Within DFT (PBEsol), Sc3CuO6 (P-1, triclinic) (+3% biaxial strain in the (010) plane) is found to have an energy relative to the unstrained cell of 19.25 meV/atom and a mean in-plane stress, positive in tension of 9.197 GPa.
NaYSeTe (I212121) (-1.6% biaxial strain in the (001) plane) was studied in DFT (r2SCAN), where its energy relative to the unstrained cell equals 1.775 meV/atom and its mean in-plane stress, positive in tension equals -0.399 GPa.
Within r2SCAN+SOC, Sr2OIBr (Ima2, orthorhombic) (+1.5% biaxial strain in the (100) plane, other dimensions held) is found to have an energy relative to the unstrained cell of 2.064 meV/atom and a mean in-plane stress, positive in tension of 0.687 GPa.
BiSb3STe5 (Pm) (+2.4% uniaxial strain along [001]) was studied in rVV10, where its energy relative to the unstrained cell equals 1.607 meV/atom and its uniaxial stress, positive in tension equals 0.627 GPa.
Within PET-MAD-S 1.6 (machine-learned potential), wurtzite ZnTe (P6_3mc, hexagonal) (+2.4% biaxial strain in the (10-10) plane, other dimensions held) is found to have an energy relative to the unstrained cell of 11.05 meV/atom and a mean in-plane stress, positive in tension of 2.444 GPa.
B4PAs2Sb (R3m, rhombohedral) (+1% biaxial strain in the (11-20) plane, other dimensions held) was studied in SevenNet-l3i5 (machine-learned potential), where its energy relative to the unstrained cell equals 2.614 meV/atom and its mean in-plane stress, positive in tension equals 2.847 GPa.
Within DFT (PBEsol), VCoSi (F-43m, cubic) (+2.4% biaxial strain in the (001) plane, other dimensions held) is found to have an energy relative to the unstrained cell of 20.95 meV/atom and a mean in-plane stress, positive in tension of 10.41 GPa.
Within SevenNet-l3i5+D3(BJ) (machine-learned potential), K2NiF4-type Ba2ZrO4 (-4.5% biaxial strain in the (001) plane) is found to have an energy relative to the unstrained cell of 58.22 meV/atom and a mean in-plane stress, positive in tension of -13.45 GPa.
ordered SrRu2SiAs0.5P0.5 (Amm2, orthorhombic) (-3% uniaxial strain along [010]) was studied in DFT (PBEsol) (remark: doubtful), where its energy relative to the unstrained cell equals 13.20 meV/atom.
Within DFT (PBEsol), KSr2O6I (R-3) (-1.5% biaxial strain in the (11-20) plane) is found to have an energy relative to the unstrained cell of 2.283 meV/atom and a mean in-plane stress, positive in tension of -1.614 GPa.
Within GFN1-xTB (tight binding), α-Ti (P63/mmc) (-1.2% biaxial strain in the (10-10) plane) is found to have an energy relative to the unstrained cell of 3.340 meV/atom and a mean in-plane stress, positive in tension of -2.963 GPa.
RbK2ScCl6 (R-3, rhombohedral) (+1.5% uniaxial strain along [11-20], other dimensions held) was studied in MACE-MPA-0 (machine-learned potential), where its energy relative to the unstrained cell equals 0.634 meV/atom and its uniaxial stress, positive in tension equals 0.401 GPa.
Within SOGGA11, CsRbOsO2F4 (Cm) (+3% biaxial strain in the (001) plane) is found to have an energy relative to the unstrained cell of 3.172 meV/atom and a mean in-plane stress, positive in tension of 0.991 GPa.
Within TM, Ir3Ga2Al (P4/mmm) (-0.75% biaxial strain in the (001) plane) is found to have an energy relative to the unstrained cell of 1.048 meV/atom and a mean in-plane stress, positive in tension of -1.167 GPa.
ordered Mg0.5Cd0.25Zn0.25O (Cm, monoclinic) (-0.5% biaxial strain in the (001) plane) was studied in DFT (r2SCAN), where its energy relative to the unstrained cell equals 0.317 meV/atom and its mean in-plane stress, positive in tension equals -0.793 GPa.
tetragonal SrC2 (I4/mmm, tetragonal) (+1% biaxial strain in the (100) plane, other dimensions held) was studied in DFT (r2SCAN), where its energy relative to the unstrained cell equals 1.650 meV/atom and its mean in-plane stress, positive in tension equals 1.442 GPa.
Within DFT (PBEsol), Li2Tl2STe3 (C2) (+1% biaxial strain in the (001) plane) is found to have an energy relative to the unstrained cell of 0.716 meV/atom and a mean in-plane stress, positive in tension of 0.376 GPa.
Within DFT (r2SCAN), ordered Si0.5Ge0.5 (P-6m2, hexagonal) (+1% biaxial strain in the (0001) plane, other dimensions held) is found to have an energy relative to the unstrained cell of 2.729 meV/atom and a mean in-plane stress, positive in tension of 2.152 GPa.
CaIn2PbBr6 (R3) (+3% uniaxial strain along [0001], other dimensions held) was studied in DFT (PBEsol), where its energy relative to the unstrained cell equals 1.925 meV/atom and its uniaxial stress, positive in tension equals 0.575 GPa.
ordered Ga0.6Al0.4P0.4Sb0.6 (R3m, rhombohedral) (+2.25% shear strain between [11-20] and [1-100]) was studied in DFT (r2SCAN), where its energy relative to the unstrained cell equals 1.750 meV/atom and its shear stress equals 0.984 GPa.
ordered Sn0.25Si0.75 (Pmmn, orthorhombic) (-1.5% uniaxial strain along [010]) was studied in PET-OMat-S (machine-learned potential), where its energy relative to the unstrained cell equals 2.158 meV/atom and its uniaxial stress, positive in tension equals -1.874 GPa.
GaAl3N4 (R-3m) (-2% biaxial strain in the (0001) plane) was studied in PET-MAD-S 1.6 (machine-learned potential), where its energy relative to the unstrained cell equals 14.50 meV/atom and its mean in-plane stress, positive in tension equals -14.21 GPa.
ZnWO4 (P2/c, monoclinic) (+1% uniaxial strain along [010]) was studied in DFT (LDA), where its energy relative to the unstrained cell equals 0.488 meV/atom and its uniaxial stress, positive in tension equals 1.569 GPa.
Within DFT (r2SCAN), La3NOS2 (C2/m) (+0.75% shear strain between [100] and [010]) is found to have an energy relative to the unstrained cell of 0.149 meV/atom and a shear stress of 0.318 GPa.